Calculated properties

GGA-PBEsol predicts that MnIr2Zn in Fm-3m, no. 225 (remark: not the ground state) has an elastic constant C12 of 239.5 GPa, an elastic constant C44 of 169.7 GPa, a largest spin moment on one atom of 2.894 μB and a Poisson's ratio (Hill average) of 0.347.
GGA-PBEsol predicts that CuGa4AlTe8 in P-42m, no. 111 (+3% strain applied along the [001] axis) has an onset of strong absorption (10 per μm) of 1.553 eV, a reflectance at 589 nm of 38.02 %, a refractive index at 589 nm of 3.918, an extinction coefficient at 589 nm of 1.049, a refractive index at 193 nm of 1.226 and an extinction coefficient at 193 nm of 2.269.
LDA gives Pb2AuCuS2F2 in P-4m2, no. 115 (remark: doubtful: it includes the strain energy of another functional's geometry) a formation energy of -1.04 eV/atom.
GGA-PBEsol predicts that PdCo3GeSi3 in R3, no. 146 (P = 20 GPa) has a volume of 10.9 Å³/atom.
r²SCAN gives MgCd5Se3Te3 in Pm, no. 6 a formation energy of -0.74 eV/atom.
HSE12s gives half-Heusler ErNiSb in F-43m (+2% biaxial strain in the (110) plane, other dimensions held) a density of states within about 0.2 eV of the Fermi level of 0.030 states/eV per atom, a spin polarisation near the Fermi level of 16.42 % and a largest spin moment on one atom of 3.040 μB.
r²SCAN predicts that Co2AgNi5 in P2, no. 3 (biaxial ε_∥ = +1.5%, (001) plane) has a volume of 11.7 Å³/atom.
r²SCAN predicts that FeZnPb2O6 in R3 (+3% uniaxial strain along [0001], other dimensions held) has a theoretical band gap of 0.00 eV.